DFT results

- a-In-Zn-O (cation ratio In:Zn = 2:1), In atom (neighbours O at 2.13, 2.15, 2.19 and 2.20 Å; H at 1.74 Å; nearest metal Zn at 3.15 Å; 1.74 Å from the defect) at an O vacancy holding two H (charge 0; as two H on metals; the missing O was bonded to 1 In and 2 Zn; nearest metals Zn at 2.0 Å, In at 2.1 Å, Zn at 2.3 Å, In at 3.4 Å and In at 3.4 Å): HSE06 on r²SCAN geometries (remark: such values missed their lab check, which had only other elements; a learned potential made the glass) indium-115 quadrupolar coupling C_Q -273 MHz, electric-field-gradient (EFG) asymmetry η 0.38
- a-InGaZnO (In:Ga:Zn = 3:1:1), In atom (bonded to 6 O; 3.74 Å from the defect) at an O vacancy (charge +2; the missing O was bonded to 2 In and 1 Ga; nearest metals Ga at 2.1 Å, In at 2.2 Å, In at 2.3 Å, In at 3.1 Å and Zn at 3.4 Å): LAK on r²SCAN geometries (remark: such values missed their lab check, which had only other elements; a learned potential made the glass) indium-115 quadrupolar coupling C_Q 166 MHz
- a-InGaZnO (In:Ga:Zn = 5:1:6), In atom (neighbours O at 2.11, 2.16, 2.17 and 2.21 Å; H at 1.77 Å; nearest metal Zn at 2.98 Å; 1.77 Å from the defect) at an O vacancy holding two H (charge 0; as two H on metals; the missing O was bonded to 1 In and 2 Zn; nearest metals Zn at 1.9 Å, In at 2.1 Å, Zn at 2.1 Å, Zn at 2.8 Å and Zn at 3.0 Å): LAK on r²SCAN geometries (remark: such values missed their lab check, which had only other elements; a learned potential made the glass; includes a lasting rearrangement of the glass) indium-115 quadrupolar coupling C_Q 334 MHz, electric-field-gradient (EFG) asymmetry η 0.56
- a-InGaZnO (In:Ga:Zn = 4:1:1), In atom (with a share of the trapped electrons; neighbours O at 2.16, 2.18, 2.30 and 2.50 Å; nearest metal Ga at 2.78 Å; 3.07 Å from the defect) at an O vacancy holding one H (charge -1; as H on metal; the missing O was bonded to 3 In; nearest metals In at 2.0 Å, In at 2.1 Å, In at 2.3 Å, In at 3.1 Å and In at 3.3 Å): HSE06 on r²SCAN geometries (remark: such values missed their lab check, which had only other elements; a learned potential made the glass; metals trap two of the electrons, and in HSE06 such forms are almost never as stable as charge +1; includes a lasting rearrangement of the glass) indium-115 quadrupolar coupling C_Q -306 MHz, electric-field-gradient (EFG) asymmetry η 0.36
- a-InGaZnO4 cooled at a rate of 270 × 10¹² K/s, In atom (bonded to 5 O; 2.67 Å from the defect) at interstitial H (charge +1; as a hydroxyl; nearest metals Zn at 2.3 Å, Zn at 2.6 Å, In at 2.7 Å, Ga at 2.7 Å and Zn at 2.7 Å): DFT-r2SCAN (remark: such values missed their lab check, which had only other elements; a learned potential made the glass) indium-115 quadrupolar coupling C_Q 348 MHz, electric-field-gradient (EFG) asymmetry η 0.59
- a-InGaZnO (In:Ga:Zn = 3:2:1), In atom (bonded to 5 O and 1 H; to 6 O without the defect; 2.02 Å from the defect) at an O vacancy holding one H (charge +1; as H on metal; the missing O was bonded to 1 In, 1 Ga and 1 Zn; nearest metals Ga at 1.8 Å, In at 2.1 Å, Zn at 2.3 Å, Ga at 3.1 Å and In at 3.7 Å): LAK on r²SCAN geometries (remark: such values missed their lab check, which had only other elements; a learned potential made the glass) indium-115 quadrupolar coupling C_Q 182 MHz
- a-InGaZnO (In:Ga:Zn = 1:3:2), In atom (bonded to 6 O; 3.99 Å from the defect) at interstitial H (charge -1; as H on metal; nearest metals Zn at 1.7 Å, Zn at 1.7 Å, Ga at 2.6 Å, Ga at 3.0 Å and Zn at 3.6 Å): DFT-r2SCAN (remark: such values missed their lab check, which had only other elements; a learned potential made the glass; usually not the lowest form at this charge; the sign means little, as η is near 1) indium-115 quadrupolar coupling C_Q -69 MHz, electric-field-gradient (EFG) asymmetry η 0.91
- a-In-Ga-O (cation ratio In:Ga = 1:2), In atom (bonded to 6 O; 3.47 Å from the defect) at an O vacancy holding one H (charge -1; as H on metal; the missing O was bonded to 1 In and 3 Ga; nearest metals Ga at 1.4 Å, Ga at 2.0 Å, Ga at 2.3 Å, In at 3.1 Å and Ga at 3.3 Å): HSE06 on r²SCAN geometries (remark: such values missed their lab check, which had only other elements; a learned potential made the glass; metals trap two of the electrons, and in HSE06 such forms are almost never as stable as charge +1) indium-115 quadrupolar coupling C_Q -224 MHz